bare TiN(100) slab, reaction MoO2Cl2 → MoO2Cl* + Cl* at a full inhibitor layer of 2,2,6,6-tetramethyl-3,5-heptanedione (enol) (bound by Hthd → C11H19O2* + ½ H2; 1.7 per nm²), A = 1.78 nm² per cell; r2SCAN+rVV10 (remark: not checked against measurements; its electronic state is in doubt; the top may be a constrained point on the way into the layer); transition-state level, with the zero of energy at the separated reactants: -1.32 eV; shift of the transition-state energy by the inhibitor, inhibited less uninhibited surface, each at its best site: 2.63 eV
bare Mo(110) slab, reaction MoO2Cl2 → MoO2Cl* + Cl* at a full inhibitor layer of phenylphosphonic acid (bound by PhPO3H2 → PC6H6O3* + ½ H2; 2.0 per nm²), A = 1.54 nm² per cell; optB88-vdW//r2SCAN+rVV10 (remark: not checked against measurements; an unconfirmed saddle; other bonds change too); transition-state level, with the zero of energy at the separated reactants: -1.21 eV; energy barrier with respect to the adsorbed state: 1.10 eV
surface-hydroxylated (-111)-oriented monoclinic HfO2 carrying 2.3 terminally bound and 2.3 bridged OH per nm², reaction O-[C3H9Si]* + Hf(NMe2)4 → O-Hf(NMe2)3* + [C3H9Si]NMe2 (Hf(NMe2)4 = tetrakis(dimethylamido)hafnium) at a full inhibitor layer of (dimethylamino)trimethylsilane (bound by SiMe3(NMe2) + H* → SiC3H9* + C2H7N; 3.1 per nm²), A = 1.31 nm² per cell; r2SCAN+rVV10 (remark: not checked against measurements; from a constrained structure, not a true saddle); transition-state level, with the zero of energy at the separated reactants: 2.70 eV; energy barrier with respect to the adsorbed state: 3.36 eV
a-SiO2 (4.1 OH/nm²), reaction O-H* + Ir(MeCp)(chd) → O-Ir(chd)* + MeCpH (Ir(MeCp)(chd) = (1,3-cyclohexadiene)(methylcyclopentadienyl)iridium) at a full inhibitor layer of (dimethylamino)trimethylsilane (bound by SiMe3(NMe2) + H* → SiC3H9* + C2H7N; 2.8 per nm²), less one molecule per cell,, A = 1.45 nm² per cell; optB88-vdW//r2SCAN+rVV10 (remark: not checked against measurements; one patch of a glass that a learned potential made; the slab has a lower form); transition-state level, with the zero of energy at the separated reactants: 0.90 eV; energy barrier with respect to the adsorbed state: 1.84 eV; shift of the transition-state energy by the inhibitor, inhibited less uninhibited surface, each at its best site: 0.53 eV; energy of the adsorbed products relative to the separated reactants: 0.21 eV; reaction energy between isolated reactants and isolated products: 1.01 eV
bare Cu(110) slab, reaction MoCl5 → MoCl4* + Cl* at a full inhibitor layer of (dimethylamino)trimethylsilane (bound by SiMe3(NMe2) → SiC5H14N* + ½ H2; 1.9 per nm²), A = 1.08 nm² per cell; r2SCAN+rVV10 (remark: not checked against measurements; an unconfirmed saddle; the inhibitors move aside, over an unknown barrier); transition-state level, with the zero of energy at the separated reactants: -3.45 eV; energy barrier with respect to the adsorbed state: 0.45 eV; shift of the transition-state energy by the inhibitor, inhibited less uninhibited surface, each at its best site: 1.48 eV
bare Ru(10-10) slab, reaction MoO2Cl2 → MoO2Cl* + Cl* at a full inhibitor layer of (dimethylamino)trimethylsilane (bound by SiMe3(NMe2) → SiC5H14N* + ½ H2; 2.2 per nm²), less one molecule per cell,, A = 0.92 nm² per cell; r2SCAN+rVV10 (remark: not checked against measurements; r2SCAN+rVV10's magnetism here may be an artefact); transition-state level, with the zero of energy at the separated reactants: -4.12 eV
bare W(110), reaction WF6 → WF5* + F* at a full inhibitor layer of butanethiol (bound by BuSH → C4H9S* + ½ H2; 6.1 per nm²), 1.48 nm² cell; r2SCAN+rVV10 (remark: not checked against measurements; its electronic state is in doubt; the inhibitors move aside, over an unknown barrier; the top may be a constrained point on the way into the layer); transition-state level, with the zero of energy at the separated reactants: 1.82 eV; shift of the transition-state energy by the inhibitor, inhibited less uninhibited surface, each at its best site: 3.92 eV
a-Si3N4 surface bearing 4.3 NH2 groups and 4.3 NH groups per nm², reaction N-H* + APTES → N-Si(OEt)2(C3H8N)* + EtOH (APTES = (3-aminopropyl)triethoxysilane), A = 1.16 nm² per cell; HSE06-D3(BJ)//r2SCAN+rVV10 (remark: r2SCAN+rVV10 missed its lab check on barriers; a higher saddle may lie on the way; an unconfirmed saddle; its edge-sharing tetrahedra may be unusually reactive; one patch of a glass that a learned potential made; the slab has a lower form); transition-state level, with the zero of energy at the separated reactants: 0.10 eV